compound & method & remark & work of separation [J/m²] \\
\hline
Σ5 (001) twist grain boundary in fcc Ir & RPBE & not checked against measurements & 4.04 \\